Calculated properties

1. SrLaAgSTe2 in #63, (010)-oriented surface, 21.6 Å film: WC calculated band gap 1.11 eV
2. TiNi5 in Cmmm: HSE06 calculated band gap 0.00 eV
3. TaAlSi in P3212, (0001) surface, 11.2 Å film: rev-vdW-DF2 calculated band gap 0.00 eV
4. Li2SiTeSe2 in #36: HSE06 calculated band gap 2.88 eV
5. Pb2CdO2I2 in C2/m, sheet, 1 layer: LDA calculated band gap 2.41 eV
6. FrAsH in #12, (010)-oriented surface, 11.5 Å film: HSEsol calculated band gap 0.64 eV
7. LaPtPdIn in #186, (10-10)-oriented surface, 4.0 Å film: HSE06 calculated band gap 0.00 eV
8. Cu2SiSe3 in #36: HSE06 calculated band gap 1.75 eV
9. PtAg3 in #12, (010)-oriented surface, 7.1 Å film: PBEsol calculated band gap 0.00 eV
10. ordered TiI2.5Br0.5 in #38: HSE06+D3(BJ) calculated band gap 1.37 eV
11. Y4CoAg in #15, (010)-oriented surface, 12.1 Å film: PBEsol calculated band gap 0.00 eV
12. ordered W0.2Mo0.8S0.8Se1.2 in #8, two-dimensional (2D) nanosheet, 2 layers: HSE12 calculated band gap 1.78 eV
13. Rb2CaSn2Se4 in #12: HSE06 calculated band gap 1.20 eV
14. ZrAu in #123: HSE06 calculated band gap 0.00 eV
15. Hf4InC2Sb in #187, (11-20)-oriented surface, 6.7 Å film: HSE06 calculated band gap 0.00 eV
16. LiAg3Cl4 in #121, (100)-oriented surface, 14.5 Å film: HSE06 calculated band gap 3.38 eV
17. RbScGeBr6 in P312: sX-LDA calculated band gap 3.70 eV
18. Hf2Zr3Rh3 in Immm: HSE06 calculated band gap 0.00 eV
19. ScPdAuAg in #119, (100)-oriented surface, 8.0 Å film: LDA calculated band gap 0.00 eV
20. W6Ag in #148, (10-10)-oriented surface, 6.9 Å film: HISS calculated band gap 0.00 eV
21. HfPd2In, (110)-oriented film, about 10 Å thick: PBEsol calculated band gap 0.00 eV
22. Ge2SnCl4F4 in #12: HSEsol calculated band gap 3.13 eV
23. GaAl2PAs2 in #71: vdW-DF3-opt2 calculated band gap 0.00 eV
24. Ti4SiC2Sb in #187, (11-20)-oriented surface, 7.8 Å film: vdW-DF calculated band gap 0.00 eV